Simulation summary

Q: What does r²SCAN give for the Pb_Al defect in ordered Ga0.875Al0.125As in F-43m (chemically ordered alloy)?
A: The distance from the Pb atom to its nearest neighbour, As (charge 0) is 2.72 Å and the displacement of the Pb atom from the lattice site (charge 0) is 0.01 Å.